First-principles data

[r²SCAN on HSE06 geometries] 4H-SiC, O–B defect pair (O(i)–B(C)), 4H polytype, charge +2, spin 1/2, on the quasi-cubic site of C, about Cs symmetry, nucleus: B with 1 O at 1.32 Å and 2 Si at 1.96 Å, part of the defect and with the most spin: e²qQ/h for ¹¹B = 4.73 MHz, Voronoi atomic spin population ρ = 0.252 electrons
[rev-vdW-DF2] N2* dissociation to 2 N* on Rh(211): nitrogen–nitrogen distance in the transition structure (bond being broken) = 1.84 Å, magnitude of the imaginary frequency at the transition state in the rigid-slab approximation = 445 cm^-1, q_ads(TS), net Bader charge = -1.07 e, ZPVE correction to the forward barrier height = -0.05 eV
[r²SCAN ΔSCF on r²SCAN+rVV10 geometries] pristine Mo(110), Si atom (bonded to N and 3 C; one of 2 alike) of intact adsorbed SiMe3(NHSiMe3), adsorption density 0.89 nm⁻² (remark: its lab check passed, but had no case like this; the hole is probably overscreened in this small cell): Si 2p3/2 core-electron binding energy (CEBE) from EF on a scale anchored to one measured line = 101.28 eV
[r²SCAN-D4//ωB97X-D3(BJ)] WH3 + H⁺ + 2e⁻ channel in the electron ionization of gas-phase WH4 (remark: not checked against measurements): thermochemical reaction threshold ΔE(0 K) = 16.55 eV
[PBE0-D3(BJ)/SMD//B3LYP-D4] the aqueous cleavage of the Si-Si bond of SiH(SiH3)2-SiH3 (a cluster model of silicon) by HCl, 3 further explicit waters, etchant at 1 mol/L, its parts already together, direct path with no adduct (remark: this method missed its lab check): Gibbs free energy barrier at 25 °C (largest rise from the reactants or any preceding minimum) = 141.8 kJ/mol, base-10 logarithm of the per-bond Eyring rate in s⁻¹ at 25 °C and a pre-associated etchant concentration of 1 mol L⁻¹ = -12.0
[r2SCAN meta-GGA] O2 as a molecular interstitial in an amorphous oxide with cation composition In:Zn = 5:1, void-adjacent site where it sits as triplet O2 in charge state 0, neither O bonded to a metal, EF at the CBM, relative to O2 gas (remark: a learned potential made the glass; not checked against measurements, and a related check on crystals missed; without dispersion; one site in one model; in a larger cell the conduction band may take its electrons): energy of formation for charge state -2 = 1.22 eV
[ωB97M-V//ωB97X-D3(BJ)] Ir(NH2)⁺ + NH2 + 2e⁻ channel in electron ionization of gas-phase Ir(NH2)2 (remark: not checked against measurements): thermochemical reaction threshold ΔE(0 K) = 11.64 eV
[RPBE on r²SCAN geometries] Nb2N [P-31m], Si diffusion by exchange with a vacancy, substituting for Nb, as a complex with a vacant Nb site (remark: the same calculation in r2SCAN missed its lab check): diffusion activation energy at constant vacancy concentration = 2.18 eV
[r2SCAN meta-GGA] interstitial O in a-InGaZnO4 cooled at a rate of 3 K ps⁻¹ (remark: a learned potential made the glass; not checked against measurements, and a related check on crystals missed): standard deviation of the (0/-2) charge transition level over sites = 0.16 eV, width (standard deviation) of the distribution over sites of VBM-referenced (0/-2) transition levels = 0.14 eV
[HSE06 hybrid DFT] interstitial H in amorphous Ga-Zn oxide (Ga:Zn = 1:1) (remark: a learned potential made the glass; not checked against measurements; some of its traps are shallow in r2SCAN, and may ionise in a larger cell): standard deviation across sites of the energy of a hydroxyl next to two trapped electrons relative to the hydride in charge state -1 = 0.42 eV
[B2GP-PLYP-D3(BJ)//ωB97X-D3(BJ)] ZrCl3 + Cl channel of gas-phase ZrCl4 dissociation (remark: not checked against measurements): dissociation energy at 0 K = 4.94 eV
[r²SCAN+rVV10] monoclinic ZrO2(-111), hydroxylated (4.5 bridging OH per nm²), reaction Zr(NMe2)4 → Zr(NMe2)3* + NMe2* (Zr(NMe2)4 = tetrakis(dimethylamido)zirconium) at a full inhibitor layer of (dimethylamino)trimethylsilane (bound by SiMe3(NMe2) + H* → SiC3H9* + C2H7N; 3.0 per nm²), less one molecule per cell,, 1.33 nm² supercell (remark: not checked against measurements; other bonds change too): reaction energy from the separated reactants to the adsorbed products = -1.58 eV